Task: estimate the DD-PBE0 on HSE06 geometries result for Ti_Hf–Zr_Hf in HfO2 (Pca21, no. 29) (charge -1, spin 1/2, about C1 symmetry, nucleus: Hf with 7 O at 2.05 to 2.29 Å, 3.37 Å from the atom with the most spin) (remark: hardly checked against measurements for such a metal; the electron may be partly the host's own; the isotropic part lacks core polarization).
Answer: isotropic ¹⁷⁷Hf hyperfine coupling a 7.38 MHz and axial ¹⁷⁷Hf hyperfine coupling b (A∥ = a + 2b) -0.21 MHz